Computed values

Within HSE06, Ga on Sn's site next to Ga on Sn's site in rutile SnO2 [P42/mnm] (charge -1, spin 1/2, about Cs symmetry, nucleus: Sn with 6 O at 2.06 to 2.08 Å, 4.68 Å from the atom with the most spin) (remark: the isotropic part lacks core polarization) is found to have an a_iso(¹¹⁹Sn) of 18.4 MHz and an A_dip(¹¹⁹Sn) (A∥ = A_iso + 2A_dip) of 0.51 MHz.
Within HSE06, a Ga vacancy defect neighboring a Sn dopant on a Ga site in wurtzite GaN [P63mc, no. 186] (charge 0, spin 1, about Cs symmetry, nucleus: Sn with 4 N at 1.98 to 2.11 Å, part of the defect, 4.62 Å from the atom with the most spin) (remark: the isotropic part lacks core polarization) is found to have an a_iso(¹¹⁹Sn) of 14.2 MHz and an A_dip(¹¹⁹Sn) (A∥ = A_iso + 2A_dip) of -0.71 MHz.
Li on Ga's site next to Sn on Ga's site in beta-Ga2O3 [C2/m] (charge 0, spin 1/2, on the Ga site with 6 O at a mean 2.00 Å and the Ga site with 6 O at a mean 2.00 Å, about C1 symmetry, nucleus: Sn with 6 O at 1.96 to 2.14 Å, part of the defect, 4.79 Å from the atom with the most spin) was studied in r2SCAN on HSE06 geometries (remark: the isotropic part lacks core polarization), where its a_iso(¹¹⁹Sn) equals 4.13 MHz and its A_dip(¹¹⁹Sn) (A∥ = A_iso + 2A_dip) equals -0.24 MHz.